When tantalum in an interstitial position in 4H-CSi (4H polytype, charge 0, spin 1/2, about C3v symmetry) is calculated with PBEsol on HSE06 geometries, the net spin on all the C atoms is 0.33 electrons, the net spin on all the Si atoms is 0.34 electrons and the net spin on all the Ta atoms is 0.33 electrons.
We ran HSE06 on a substitutional carbon impurity at the silicon site paired with a substitutional magnesium impurity at the silicon site in alpha-quartz O$_{2}$Si (charge -1, spin 1/2, about C1 symmetry) and found that its net spin on all the C atoms is 0.00 electrons, its net spin on all the Mg atoms is 0.00 electrons, its net spin on all the O atoms is 1.00 electrons and its net spin on all the Si atoms is 0.00 electrons.
When a platinum substitutional paired with carbon in an interstitial position in Si (charge -1, spin 1/2, about Cs symmetry) is calculated with DD-PBE0 on HSE06 geometries, the net spin on all the C atoms is 0.53 electrons, the net spin on all the Pt atoms is 0.00 electrons and the net spin on all the Si atoms is 0.47 electrons.
We ran HSE06 on C on N's site next to C on N's site in beta-Si3N4 (P63/m) (charge -1, spin 1/2, on the N site with 3 Si at a mean 1.73 Å and the N site with 3 Si at a mean 1.73 Å, about C3h symmetry) (remark: this charge is never the stable one) and found that its net spin on all the C atoms is 0.82 electrons, its net spin on all the N atoms is 0.10 electrons and its net spin on all the Si atoms is 0.08 electrons.
We ran PBEsol on HSE06 geometries on a chlorine substitutional in diamond (C) (charge -2, spin 1/2, about Cs symmetry) and found that its net spin on all the C atoms is 0.81 electrons and its net spin on all the Cl atoms is 0.18 electrons.